Calculated properties

At the DD-RSH-CAM level, a neutral tin vacancy defect in orthorhombic O$_{5}$SiSnZn (#38) (supercell size: 48 atoms) (remark: doubtful) shows a calculated maximum gap around the Fermi energy of 2.175 eV, a calculated E$_{LUMO}$ − E$_{HOMO}$ of 2.175 eV, a total spin moment per cell of 2 μB and a max. atomic spin moment m$_{s}$ of 0.714 μB.
According to MACE-MPA-0 (machine-learned potential), Ru16SiGe (C2/m) has a mean atomic volume of 14.0 A^3/atom.
According to HSE, rhombohedral LiNa$_{2}$Rh$_{3}$S$_{6}$ (#148) has an arithmetic mean of the Voigt and Reuss shear moduli of 40.18 GPa, an aggregate Young's modulus Y (VRH) of 102.5 GPa, a formation energy referenced to the P$\bar{3}$m1 phases of LiRhS$_{2}$ and NaRhS$_{2}$ of 12.75 meV atom⁻¹, a Voigt-Reuss-Hill Poisson ratio ν$_{VRH}$ of 0.275, a speed of sound (longitudinal, polycrystalline) of 5.376 km/s and a transverse wave speed c$_{T}$ in a polycrystalline solid of 2.994 km/s.
According to r²SCAN, a neutral silicon vacancy defect (4-fold site) in triclinic GePt$_{2}$Si$_{2}$ (#2) (supercell size: 30 atoms) has a density of electronic states g(E) within roughly 0.4 eV on either side of the Fermi level of 0.311 states/eV per atom.
At the HSE level, silicon substituting for gallium (5-fold site) in orthorhombic Ga$_{3}$K (#22) (substituted fraction x = 1/18) (remark: doubtful: it includes the strain energy of another functional's geometry) shows a substitution energy of 0.84 eV.
At the HISS level, a neutral ruthenium vacancy defect (14-fold site) in rhombohedral Al$_{2}$NiRu$_{4}$Ti (#166) (supercell size: 32 atoms) shows a density of electronic states g(E) within roughly 0.4 eV on either side of the Fermi level of 0.370 states/eV per atom.
According to GGA-PBEsol, U2Co3Ge (P63/mmc) has a magnetization M of 0.09 Bohr magnetons per atom.
At the HISS+SOC level, the (110) surface of TiIrCuAl (F-43m) (4.3 Å film) shows a density of electronic states g(E) within roughly 0.2 eV on either side of the Fermi level of 0.669 states/eV per atom.
At the SG4 level, hexagonal B$_{4}$YZr(11$\bar{2}$0) (#191) (thickness t = 4.8 Å) shows a density of electronic states g(E) within roughly 0.2 eV on either side of the Fermi level of 0.328 states/eV per atom.
At the HSE level, selenium substituting for iodine in orthorhombic BiIO$_{2}$Ra (#63) (substituted fraction x = 1/8) shows a substitution energy of 2.15 eV.
According to r²SCAN, tetragonal FeO$_{4}$Ti (#119) has a density of electronic states g(E) within roughly 0.4 eV on either side of the Fermi level of 0.150 states/eV per atom, a spin polarization near the Fermi level of 55.37 % and a max. atomic spin moment m$_{s}$ of 3.382 μB.
At the HSE level, rhombohedral AlAs$_{4}$BGa$_{2}$(11$\bar{2}$0) (#160) (thickness t = 7.7 Å) shows a calculated direct band gap of 1.868 eV.